Simulation summary

crystal  space group  system  theory  remark  result
β-KSiH3  Pnma  Ge substituting for Si, 1 in 8  DFT-r2SCAN  -  substitution energy E$_{sub}$ 0.02 eV
HfIr$_{3}$B$_{4}$  #176  neutral antisite iridium on the hafnium sublattice (IrHf), pure-element reservoirs, 32-atom supercell  rev-vdW-DF2  doubtful: it includes the strain energy of another functional's geometry  defect formation energy 4.53 eV
GaNbO$_{4}$  #30  (010) surface plane, slab thickness = 9.3 Å  WC  doubtful: it includes the strain energy of another functional's geometry  surface formation energy 1.57 J m-2
Heusler ZrPd$_{2}$In  -  (110) surface plane, slab thickness = 6.9 Å  DFT-HSE06  doubtful: the k-mesh, or the interpolation on it, may be too coarse  density of electronic states g(E) within roughly 0.2 eV on either side of the Fermi level 0.353 states/eV per atom
Be$_{2}$ZnTe$_{3}$  #9  (010) surface plane, slab thickness = 12.2 Å  DFT (LDA)  -  ionization potential (IP) 5.45 eV
Sr$_{2}$Mn$_{2}$O$_{5}$  #55  lead substituting for manganese (PbMn), site fraction 1/8  DFT-r2SCAN  not the ground state  a-axis lattice constant 5.544 Å; length of lattice vector b 10.83 Å; lattice parameter c 3.882 Å; mean dopant-site bond length (CN = 5) 2.348 Å; ΔV/V (per-atom volumes) 2.424 %
rhombohedral perovskite LaCuO$_{3}$  -  zinc substituting for copper (ZnCu), site fraction 1/8  PBEsol+DMFT  -  largest long-lived d-shell local moment in the paramagnetic state 0.177 μ_B; largest instantaneous d-shell magnetic moment 0.939 μ_B
Cs4HClBr2  P2/m  Te substituting for Cl, 1 in 4  HSEsol  -  computed largest spacing between adjacent energy levels near the Fermi level 3.295 eV; computed HOMO-LUMO energy gap ΔE$_{HL}$ 0.783 eV; net spin magnetization integrated over the cell 1 μ_B; largest local spin magnetic moment μ$_{spin}$ 0.780 μ_B
InGa$_{3}$P$_{3}$Sb  #156  (11$\bar{2}$0) surface plane, slab thickness = 8.1 Å  PET-OMat-S (machine-learned potential)  -  surface formation energy 0.43 J m-2
K2NiF4-type Sr$_{2}$RuO$_{4}$  -  phosphorus substituting for oxygen (PO) (next to 1 Ru), site fraction 1/20  DFT-PBEsol  -  density of electronic states g(E) within roughly 0.4 eV on either side of the Fermi level 0.570 states/eV per atom
RbHS  #11  (010) surface plane, slab thickness = 5.0 Å  PET-MAD-S 1.6+D3(BJ) (machine-learned potential)  -  surface formation energy 0.31 J m-2
CoPS  #31  -  DFT-HSE06  doubtful: it includes the strain energy of another functional's geometry  ΔE$_{f}$ -0.61 eV/atom
RuAgCu$_{2}$  #156  (11$\bar{2}$0) surface plane, slab thickness = 5.3 Å  DFT-HSE06  -  computed energy band gap 0.00 eV
TaW$_{2}$Mo  #225  (110) surface plane, slab thickness = 9.0 Å  DFT-PBEsol  doubtful  density of electronic states g(E) within roughly 0.2 eV on either side of the Fermi level 0.688 states/eV per atom
NaAcTe$_{2}$  #166  (11$\bar{2}$0) surface plane, slab thickness = 4.7 Å  N12-SX  -  computed energy band gap 3.19 eV
K$_{3}$Ir$_{2}$O$_{6}$  #148  neutral iridium vacancy defect (VIr) (site 1 of 3), 44 atoms/cell  optB88-vdW  -  net spin magnetization integrated over the cell 3 μ_B
Ba$_{3}$Pt$_{7}$Ga$_{2}$  #12  gold substituting for platinum (AuPt) (6-fold site), site fraction 1/21  BEEF-vdW  doubtful: it includes the strain energy of another functional's geometry  substitution energy E$_{sub}$ 0.24 eV
GeSi$_{7}$C$_{7}$Sn  #8  neutral antisite silicon on the carbon sublattice (SiC) (site 2 of 7), 48 atoms/cell  DFT-PBEsol  -  density of electronic states g(E) within roughly 0.4 eV on either side of the Fermi level 0.084 states/eV per atom
YNiIn$_{2}$  #63  (001) surface plane, slab thickness = 10.9 Å  DFT (LDA)  -  work function Φ 4.33 eV
AgSbGa$_{2}$S$_{5}$  #156  atomically thin sheet, 1 monolayer  rev-vdW-DF2  -  mean nearest-neighbour distance 2.406 Å; thickness between the outermost atoms 12.72 Å; a-axis lattice constant 3.808 Å
K3NaNb4O12  Im-3m  -  SevenNet-l3i5+D3(BJ) (machine-learned potential)  -  K$_{0}$ 182 GPa
CaMgIn  P-62m  -  DFT-r2SCAN  -  a-axis lattice constant 8.041 Å; lattice parameter c 4.406 Å; crystal density 3.618 g/cm3; mean nearest-neighbour distance 3.096 Å; shortest interatomic distance d$_{min}$ 2.965 Å
CaAg2GeSi  I4mm  neutral Si-on-Ge antisite, 25-atom cell, from the pure elements  DFT-HSE06  doubtful: it includes the strain energy of another functional's geometry  defect formation energy 0.08 eV
YAu$_{3}$Ga$_{2}$  #12  (100) surface plane, slab thickness = 7.6 Å  DFT-HSE06  doubtful: it includes the strain energy of another functional's geometry  surface formation energy 1.09 J m-2